DFT results

r2SCAN with HSE06 band edges run on Ga4AsP3 (space group P-43m, No. 215), Va_P defect finished: (+/3+) CTL above the VBM = 0.07 eV, (+/3+) CTL below the CBM = 1.87 eV, (−/+) CTL above the VBM = 0.76 eV, (−/+) CTL below the CBM = 1.18 eV
r2SCAN+rVV10 with HSE06 band edges run on RbKS (space group Pnma), interstitial K, in the growth that favours it most finished: formation energy at the VBM for charge state +1 = -1.31 eV, formation energy at the VBM for charge state 0 = 2.02 eV
r2SCAN run on (110)-oriented Ba2CoAuN surface (space group P4/mmm, No. 123), a half-occupied layer of Ba termination above CoAuN finished: perpendicular relaxation of the outermost barium atoms away from the slab's central plane = -0.22 Å
r2SCAN with HSE06 band edges run on rhombohedral YOF (space group R-3m), O on F's site finished: number of unpaired electrons in the +2 charge state = 1, number of unpaired electrons in the +1 charge state = 0.00, number of unpaired electrons in the -1 charge state = 0.00
r2SCAN run on BaNi2Si (space group Pmmn), (001) surface, ending in Ba over Ni2Si finished: E_surf = 0.54 J/m^2
r2SCAN+rVV10 run on (010)-oriented Ag2GeTe3 surface (space group Cc, No. 9), Te termination above GeTe finished: mean of the two principal surface stresses (tension positive) = 1.0 N/m
r2SCAN run on (110)-oriented BaRuZn2Ga surface (space group P4/mmm, No. 123), BaRuGa termination above 2 Zn finished: work function = 3.22 eV
r2SCAN with HSE06 band edges run on strontium orthogermanate (Sr2GeO4) (space group Fddd, No. 70), Va_Ge defect, at the allowed chemical potentials that minimize its formation energy (remark: further charges may be stable) finished: formation energy at the VBM for charge state +3 = 0.81 eV, formation energy at the VBM for charge state +2 = 1.27 eV, formation energy at the VBM for charge state +1 = 2.53 eV, formation energy at the VBM for charge state 0 = 4.83 eV, formation energy at the VBM for charge state -1 = 8.12 eV, formation energy at the VBM for charge state -2 = 11.23 eV
HSE06 run on boron nitride (BN), interstitial germanium (Ge_i) diffusion, zinc-blende, +2 charge state (remark: this method missed its lab check) finished: activation energy for 3D migration = 4.95 eV
r2SCAN+rVV10 run on (100)-oriented C7H9BrCuN surface (space group C2/c, No. 15), 2 H termination above 2 H and 2 C finished: E_surf = 0.15 J/m^2
r2SCAN run on CaInAlS4 (space group Cmcm), (001) surface, ending in half a plane of Ca over S finished: computed band gap at the surface = 1.92 eV
r2SCAN+rVV10 run on MgCdSn2P4 (space group I-4), (110) surface, ending in CdSnP2 over MgSnP2, from the bulk band edges finished: E_vac − E_VBM = 5.63 eV